First-principles data

With BEEF-vdW on rescaled rev-vdW-DF2 geometries, we obtain for O in place of one Si atom 4.5 Å below the Si-terminated IrSi(011) surface (axes b < a < c) (remark: the same calculation in rev-vdW-DF2 missed its lab check on pure metals) an E_sub (O from H₂O(g) − H₂(g), Si to Si(s)) of 4.77 eV.
Calculations on the aqueous conversion of [TiF(H2O)5]²⁺ (octahedral, doublet) to [TiF(H2O)6]²⁺ (pentagonal bipyramidal, doublet) (balanced by liquid water) with LC-ωPBE-D3(BJ)/SMD//B3LYP-D4 with no outer waters (remark: not checked against measurements) yield a ΔG°(25 °C) of 37.0 kJ mol⁻¹.